formula, symmetry, case, method, remark, result
monoclinic C₄O₂Se₄, #14, +0.75% biaxial strain in the (010) plane, DD-RSH-CAM, -, calculated minimum direct band gap 4.734 eV
trigonal Hf₂Zr₃N₄, #164, at 12 GPa, DFT (r2SCAN), -, a 3.170 Å; c-axis length 13.00 Å; mass density 10.08 g/cm^3; mean nearest-neighbour (NN) spacing 2.235 Å; shortest Hf–neighbor distance in the first coordination shell 2.201 Å; maximum first-shell Hf–neighbour separation r_max 2.220 Å
monoclinic RuNb₃, #11, -, DFT-PBEsol, doubtful: it relaxed to a cell whose proportions differ from the given one's by over 8%, formation enthalpy -0.14 eV/atom
CrB-type scandium monosilicide, -, +3% biaxial strain in the (100) plane, rSCAN, -, electronic DOS in a window of about ±0.2 eV centered on the Fermi energy 0.537 states/eV per atom; avg. Fermi velocity vF 4.338 10⁵ m/s
KLiAuAs, R3m, -, MACE-MPA-0 (machine-learned potential), -, atomic volume 26.2 Å3/atom
TlCrO2Cl2, Pmm2, spins alternating (001) planes, r2SCAN+rVV10, -, atomic volume 18.1 Å3/atom
orthorhombic Ag₃PSe₄, #31, -0.8% biaxial strain in the (100) plane, DFT (r2SCAN), -, atomic volume 24.1 Å3/atom
tetragonal Ni₃Ga, #139, "+1.5% uniaxial strain along [110], other dimensions held", AM05, -, avg. Fermi velocity vF 1.808 10⁵ m/s